DFT results

With r2SCAN meta-GGA, we obtain for ZrSrSO₆ (No. 149) a calculated bandgap energy of 2.86 eV.
With DD-PBE0, we obtain for cesium rubidium iodide (CsRbI₂) (No. 187) a calculated bandgap energy of 6.07 eV.
Calculations on platinum nickel aluminum germanide (Pt₂Ni₄Al₃Ge₃) (No. 139) with AM05 yield a volume of 12.9 Å^3/atom.
Calculations on MgCd3S2Se2 (R3m) with r2SCAN meta-GGA yield a heat of formation of -0.97 eV atom⁻¹.
Calculations on ReRh2 (Cmcm) (-2% biaxial strain in the (010) plane) with BEEF-vdW yield a volume of 13.9 Å^3/atom.
With LAK, we obtain for zinc cobalt nitride (Zn₃CoN) (No. 123) ([001] axis strained uniaxially by -1%) a density of states N(E) averaged over approximately EF ± 0.2 eV of 0.254 states/eV per atom, a degree of spin polarisation around EF of -16.94 % and a maximum site-projected spin moment of 1.102 μ_B.
With PET-OMAD-S+D3(BJ) (machine-learned potential), we obtain for MgHg2Zn3Te6 (P3m1) (-1.2% uniaxial strain along [0001]) a softest optical mode frequency at q = 0 (negative if unstable) of 10.02 cm-1.
With HSE06 hybrid DFT, we obtain for α-silver aluminum oxide ([11̄00] axis strained uniaxially by -2.25%) a calculated minimum direct energy gap of 4.125 eV.
Calculations on intermetallic ZnIr₂Sn₂ (No. 164) with MACE-MPA-0 (machine-learned potential) yield an isotropic shear modulus μ (Hill approximation) of 43.63 GPa, a VRH Young's modulus of 118.0 GPa, an elastic stiffness coefficient c11 of 170.3 GPa, an elastic stiffness coefficient c12 of 102.6 GPa, an elastic stiffness coefficient c13 of 103.5 GPa and an elastic stiffness coefficient c33 of 257.4 GPa.
With PET-OMAD-S (machine-learned potential), we obtain for barium magnesium platinum silicide (BaMg₂PtSi) (No. 107) a softest optical mode frequency at q = 0 (negative if unstable) of 83.94 cm-1.
Calculations on copper chromium gallium oxide (Cu₂CrGaO₄) (No. 12) with HSEsol yield a maximum site-projected spin moment of 2.854 μ_B.
With MS-B86bl, we obtain for intermetallic Mg₄RhAg (No. 123) (4.5 GPa) a volume of 17.2 Å^3/atom.